tetragonal La2Rh4FeSb3 (space group P-4m2, no. 115) by PET-OMat-S (machine-learned potential) => Voigt–Reuss–Hill shear modulus 38.35 GPa, modulus of elasticity (Hill average) 103.9 GPa, elastic constant C11 165.2 GPa, elastic constant C12 76.52 GPa, elastic constant C13 104.7 GPa, elastic constant C33 174.9 GPa
trigonal Mg2Hf4CN (space group P-3m1, no. 164) by PET-OMAD-S (machine-learned potential) => Voigt–Reuss–Hill shear modulus 58.21 GPa, modulus of elasticity (Hill average) 145.4 GPa, elastic constant C11 206.1 GPa, elastic constant C12 65.72 GPa, elastic constant C13 45.42 GPa, elastic constant C33 155.8 GPa
cubic Pb2ZnWO6 (space group Fm-3m, no. 225) by PET-OMAD-S (machine-learned potential) => Voigt–Reuss–Hill shear modulus 46.70 GPa, modulus of elasticity (Hill average) 126.8 GPa, elastic constant C11 202.9 GPa, elastic constant C12 120.9 GPa, elastic constant C44 50.94 GPa, ν_VRH 0.357
Pd3Ni5 (space group Cmmm) by EAM (force field) => Voigt–Reuss–Hill shear modulus 50.21 GPa, modulus of elasticity (Hill average) 135.2 GPa, ν_VRH 0.347, polycrystalline longitudinal sound velocity 4.608 km s⁻¹, shear sound speed (polycrystalline) 2.230 km s⁻¹, Debye temperature from elastic constants 320.7 K
rhombohedral BaScIn2O6 (space group R-3, no. 148) by MACE-MPA-0 (machine-learned potential) => Voigt–Reuss–Hill shear modulus 32.86 GPa, modulus of elasticity (Hill average) 87.01 GPa, elastic constant C11 152.8 GPa, elastic constant C12 68.97 GPa, elastic constant C13 42.96 GPa, elastic constant C33 132.3 GPa
V5MoC4 (space group P4/m) by SevenNet-l3i5 (machine-learned potential) => Voigt–Reuss–Hill shear modulus 53.29 GPa, modulus of elasticity (Hill average) 148.2 GPa, elastic constant C11 320.2 GPa, elastic constant C12 214.4 GPa, elastic constant C13 145.1 GPa, elastic constant C33 381.0 GPa
monoclinic HfAu4Cd (space group C2/m, no. 12) by MACE-MPA-0 (machine-learned potential) => Voigt–Reuss–Hill shear modulus 32.96 GPa, modulus of elasticity (Hill average) 90.39 GPa, ν_VRH 0.371, polycrystalline longitudinal sound velocity 3.201 km s⁻¹, shear sound speed (polycrystalline) 1.448 km s⁻¹, Debye temperature from elastic constants 182.2 K
orthorhombic NiAu2 (space group Cmmm, no. 65), Cmmm order by MACE-MPA-0 (machine-learned potential) => Voigt–Reuss–Hill shear modulus 35.52 GPa, modulus of elasticity (Hill average) 98.42 GPa, Γ-point frequency of the computational cell's topmost phonon branch 164.4 cm^-1, energy difference ΔE with respect to the I4/mmm ordered configuration 44.44 meV atom⁻¹, ν_VRH 0.386, polycrystalline longitudinal sound velocity 3.463 km s⁻¹